Calculated properties

At the r²SCAN+rVV10 level, the polar Pca2₁ phase of ZrO2 with 9.38 cat.% Ce (unstressed, disorder represented by a single Zr29Ce3O64 quasirandom cell) shows an average clamped static dielectric constant of 27.3, a low-frequency dielectric constant along [100], the long axis, at constant strain of 22.8, a low-frequency dielectric constant along [010], clamped cell of 28.5 and a polar-axis (c) static dielectric constant, strain-clamped of 30.5.
According to ωB97M-V//r²SCAN+rVV10, an inhibitor layer of 2,2,6,6-tetramethyl-3,5-heptanedione (enol) (bound by Hthd + OH* → C11H19O2* + H2O) on amorphous SiO2 with 4.1 OH/nm² (slab cell with a surface area of 1.45 nm²) (remark: r2SCAN+rVV10 missed its lab check on layers' densities and losses; one patch of a glass that a learned potential made; the full layer is unfavourable at 200 °C and 100 Pa; the slab has a lower form) has a full-layer coverage, until sites run out or further molecules gain over 0.6 eV less than the first of 1.4 molecules per nm².
According to r²SCAN, Ti at the Al position in zinc-blende aluminum phosphide has a Q_Bader(Ti), q = +1 of 1.65 e, a Q_Bader(Ti), q = 0 of 1.53 e and a Q_Bader(Ti), q = -1 of 1.34 e.
At the r²SCAN level, Ge (Fd-3m) doped with 1.85 at.% substitutional Sn (8.1×10²⁰ cm⁻³) (periodic dopants in the neutral charge state, undoped r2SCAN lattice vectors, spin-orbit effects omitted, bottom of the conduction band taken at L) (remark: not checked against measurements) shows an energy of the Γ valley above the CBM (undoped) of -0.062 eV, a Γ-valley energy relative to the conduction band edge (doped minus undoped) of -0.011 eV, an energy of the Δ valley (0.81 of the way from Γ to X) above the conduction band minimum in the undoped host of 0.346 eV and a change with doping in the height above the conduction band edge of the valley lying 0.81 of the way from Γ to X of -0.023 eV.
At the LC-ωPBE-D3(BJ)/SMD//B3LYP-D4 level, the aqueous cleavage of the Si-N bond of Si(CH2SiH3)(OH)2-NHSiH3 (a cluster model of SiCN) by HF with H3O⁺ (3 further explicit waters, etchant at 1 mol/L, its parts already together, associative path) (remark: this method missed its lab check) shows a free energy of the pre-reaction complex with respect to the isolated reactants at 25 °C of 17.9 kJ mol⁻¹, a Gibbs free energy change at 25 °C from the separated reactants to transition state 1 (Si-F bond-forming step) of 27.0 kJ mol⁻¹, a Gibbs free energy change for forming the intermediate adduct from the separated reactants at 25 °C of -8.3 kJ mol⁻¹, a G_rel(TS2) at 25 °C (Si–N bond rupture, isolated reactants = 0) of 3.1 kJ mol⁻¹ and a G(product complex) − G(separated reactants) at 25 °C of -63.7 kJ mol⁻¹.
At the r²SCAN with HSE06 band edges level, interstitial Ti in 4H-SiC (space group P63mc) (remark: a lower state may be missing) shows a zero-phonon transition energy for hole capture by the q = +1 defect of 1.96 eV, a relaxation energy for hole capture in charge state +1 of 0.38 eV, a mean energy of the phonons coupled to hole capture by a centre of charge +1 of 91 meV, a HR factor S, lower limit (h⁺ capture, charge state +1) of 4.2, a classical hole capture barrier (q = +1) of 1.61 eV and a 300 K emission peak width (FWHM) for capture of a VBM hole by the +1 charge state of 0.45 eV.
According to r²SCAN, a Zn atom (bonded to 4 O; 2.76 Å from the defect) at interstitial H (charge -1; as a hydroxyl; nearest metals Zn at 2.5 Å, In at 2.5 Å, In at 2.7 Å, Zn at 2.7 Å and Zn at 2.8 Å) in a-InGaZnO4 model prepared by cooling at 270 K/ps (remark: not checked against measurements; a learned potential made the glass; the structure isn't a minimum in HSE06; it may ionize in a larger cell; metals trap two of the electrons, and in HSE06 such forms are almost never as stable as charge +1; includes a lasting rearrangement of the glass; without the cell's charged background, about 0.2 eV higher per unit of positive charge; with the core hole its sign may differ) has an initial-state contribution to the Zn 1s binding energy shift from the average over Zn atoms in the defect-free film of -0.06 eV and an initial-state Zn 1s core-level binding energy shift relative to the same atom in the defect-free structure of -0.12 eV.
According to transition-state theory on optB88-vdW//r²SCAN+rVV10, the reaction HfCp(NMe2)3 → Hf(C5H5)(NMe2)2* + NMe2* (HfCp(NMe2)3 = (cyclopentadienyl)tris(dimethylamido)hafnium) at a full inhibitor layer of pivalic acid (bound by tBuCOOH → C5H9O2* + ½ H2; 3.8 per nm²), less one molecule per cell, on bare (0001) face of ruthenium (1.57 nm² surface unit cell, gas-phase pressure of 10 Pa) (remark: not checked against measurements; the inhibitors move aside, over an unknown barrier; with estimated vibrations) has a log10 of the surface reaction rate constant relative to the adsorbed state, k in s⁻¹, T = 250 °C of -9.5.
According to ωB97M-V/SMD//B3LYP-D4, the aqueous cleavage of the Si-O bond of Si(OH)3-OAs(OH)2 (a cluster model of arsenic-doped oxide) by water (alt. to lowest path found, associative mechanism, pure H₂O, 3 additional explicit H₂O) (remark: this method missed its lab check) has a largest free energy barrier at 25 °C measured from the reactants or any preceding minimum of 83.2 kJ mol⁻¹.
At the RPBE-D3//r²SCAN+rVV10 level, HCl on GaN(0001) terminated by a 3:1 mix of OH and H2O on the top Ga atoms (coverage 0.95 per nm², reacted: split into Cl (unbound) and H (on O), 1 Cl-H bond opened) (remark: not checked against measurements; the slab has an unscreened polarization field; the surface is metastable, as it has a lower form; other products may be lower) shows an energy of reactive adsorption from the gas phase, negative for exothermic adsorption of -0.72 eV.
At the r²SCAN-D4//ωB97X-D3(BJ) level, the electron-attachment-induced cleavage of vapor-phase InH(OH) into neutral In(OH) and the atomic hydrogen anion (remark: not checked against measurements) shows a minimum energy thermochemically required for the reaction at 0 K of 0.34 eV.
At the ωB97M-V//ωB97X-D3(BJ) level, the gas-phase dissociation Si2H5(NiPr2)⁺ → SiH3SiH2N(CH(CH3)2)CHCH3⁺ + CH3 (parent molecule: (diisopropylamino)disilane) (remark: not checked against measurements) shows a dissociation energy at 0 K of 0.96 eV.
At the PBEsol ΔSCF on r²SCAN+rVV10 geometries level, an N atom (bonded to H, and to 3 Si of the surface) of intact adsorbed NH on Si-terminated bare CoSi2(111) surface (outermost trilayer Si-Co-Si) (adsorbate coverage of 0.91 per nm²) (remark: its lab check passed, but had no case like this; a bond of the surface opens) shows a N 1s core-level binding energy (CLBE, Fermi-level reference, aligned to one measured peak) of 398.33 eV.
According to PBE0-D3(BJ) on r²SCAN+rVV10 geometries, the reaction Si-H + H2 → Si-H + H2 of one molecule with one Si-H bond in hydrogenated amorphous silicon (a-Si:H) containing 10% hydrogen (H12Si108 supercell) (at one 1.5 Å bond picked for a low transition state, with the attacked Si bonded to 1 H and 3 Si, and the leaving H to 1 Si) (remark: a learned potential made the glass; the highest of 2 saddles; a higher saddle may lie on the way) has a calculated electronic gap of the cell at k = 0 in the transition state (TS) of 1.93 eV.
At the rev-vdW-DF2 level, SiHCl2_ad on the CoSi(100) facet terminated by both Co and Si and already bearing Cl adatoms at an areal density of 8.5 nm⁻² (lateral cell area: 1.17 nm²) (remark: the surface itself rearranges; the layer rearranges into a higher form than its reference, and a lower one may exist) shows a Bader net charge Q_ads of -0.02 e, an adsorption-induced work function change of 0.49 eV and a maximum harmonic vibrational wavenumber of the adsorbate of 2162 cm-1.
At the r²SCAN+rVV10 level, tetrakis(dimethylamido)hafnium adsorbed on a full inhibitor layer of acetylacetone (enol) (bound by Hacac → C5H7O2* + H*; 2.6 per nm²) on pristine C54-TiSi2(001) (slab cell with a surface area of 1.57 nm²) (remark: the slab has a lower form) shows a min. d(H···H) between adsorbate and inhibitor of 2.15 Å, a height of the precursor's Hf relative to the undisturbed layer's topmost non-H atom of 3.2 Å and a net Bader charge of the adsorbed molecule of 0.01 e.